First-principles data

formula & symmetry & system & functional & remark & result \\
\hline
ZB GaAs & - & Ga-on-As antisite (GaAs), charge state -2 & DFT-r2SCAN & such values missed their lab check, which had only other elements; one k-point can split like atoms by about 0.3 eV & initial-state Ga 2p BE shift vs. pristine bulk (one atom, 0.0 Å from defect center) -2.60 eV; initial-state Ga 2p BE shift vs. the perfect crystal (avg. of 4 atoms, 2.4 Å from defect center) -1.22 eV \\
wurtzite GaN & - & Al–vacancy complex (AlGa–VGa), charge state -3 & DFT-r2SCAN & such values missed their lab check, which had only other elements & Ga 2p BE(defective) − BE(pristine), initial state only, 3-atom mean for the lower-valued of 2 kinds of site at 2.7 Å from the defect centre -1.41 eV; Ga 2p BE shift vs. defect-free bulk in the initial-state approximation (single atom 2.7 Å from the defect centre, higher-valued of 2 environments at this distance) -1.37 eV; initial-state Ga 2p BE shift vs. the perfect crystal (avg. of 2 atoms, 3.5 Å from defect center) -1.38 eV; initial-state Ga 2p BE shift vs. the perfect crystal (avg. of 2 atoms, 4.1 Å from defect center) -1.35 eV \\
beta-Ga$_{2}$O$_{3}$ & - & In–Ga complex (In$_{\mathrm{Ga}}$–Ga$_{\mathrm{i}}$), q = +1, 6-fold coordinated Ga site, host Ga–O bond lengths 1.94–2.07 Å & DFT-r2SCAN & such values missed their lab check, which had only other elements & initial-state ΔE$_{B}$(Ga 2p), defective minus perfect crystal, for a single atom 1.4 Å from the defect centre (lower signed value of 2 site types there) 0.25 eV; Ga 2p BE shift vs. defect-free bulk in the initial-state approximation (single atom 1.4 Å from the defect centre, higher-valued of 2 environments at this distance) 0.34 eV; initial-state Ga 2p BE shift vs. pristine bulk (one atom, 3.4 Å from defect center) 0.49 eV; initial-state Ga 2p BE shift vs. pristine bulk (one atom, 3.7 Å from defect center) 0.49 eV; initial-state Ga 2p BE shift vs. pristine bulk (one atom, 4.0 Å from defect center) 0.52 eV; initial-state Ga 2p BE shift vs. pristine bulk (one atom, 4.9 Å from defect center) 0.52 eV \\
InGaZnO$_{4}$ & P2/m & Sn–vacancy complex (SnGa–VZn), net charge -1, row-wise ordering of Ga and Zn atoms & DFT-r2SCAN & such values missed their lab check, which had only other elements & initial-state ΔE$_{B}$(Ga 2p), defective minus perfect crystal, for a single atom 2.8 Å from the defect centre (lower signed value of 2 site types there) -0.59 eV; Ga 2p BE shift vs. defect-free bulk in the initial-state approximation (single atom 2.8 Å from the defect centre, higher-valued of 2 environments at this distance) -0.24 eV; initial-state ΔE$_{B}$(Zn 2p), defective minus perfect crystal, for a single atom 2.8 Å from the defect centre (lower signed value of 2 site types there) -0.54 eV; Zn 2p BE shift vs. defect-free bulk in the initial-state approximation (single atom 2.8 Å from the defect centre, higher-valued of 2 environments at this distance) -0.22 eV; initial-state Ga 2p BE shift vs. pristine bulk (one atom, 3.6 Å from defect center) -0.49 eV; initial-state Ga 2p BE shift vs. pristine bulk (one atom, 3.7 Å from defect center) -0.51 eV \\